Computed values

| compound | space group | case | functional | remark | surface energy γ [J m⁻²] |
|---|---|---|---|---|---|
| MnNi2Pt3 | Pmmm, no. 47 | (001) slab | r2SCAN | - | 2.09 |
| wurtzite-derived zinc antimony nitride | - | (010) slab | r2SCAN+rVV10 | - | 1.54 |
| GeTe3 | Pmm2 | (001) surface | r2SCAN+rVV10 | - | 0.31 |
| (NH4)6Tl3Mg8RuF27 | P1, no. 1 | (010) slab | r2SCAN | perhaps lowered by a distortion | 0.70 |
| Ga4Ti7O16 | P6_3/mmc, no. 194 | (0001) slab | r2SCAN | - | 0.41 |
| Ba3SrTi4O12 | I4mm, no. 107 | (100) slab | r2SCAN | - | 1.25 |
| Al3SbP2 | I-4m2, no. 119 | (116) slab | r2SCAN+rVV10 | - | 0.90 |
| ZnGeTe2 | P3m1 | (11-22) surface | r2SCAN+rVV10 | - | 0.46 |
| InGa4Sb5 | Cmc21 | (110) surface | r2SCAN | - | 0.47 |
| Ti6TaRu7 | R-3, no. 148 | (3-1-21) slab | r2SCAN | - | 2.97 |
| Hf3Zn3N | Fd-3m | (111) surface | r2SCAN | - | 1.91 |
| Sc2NiGe6 | Cmmm, no. 65 | (151) slab, NM calculation | r2SCAN | - | 1.12 |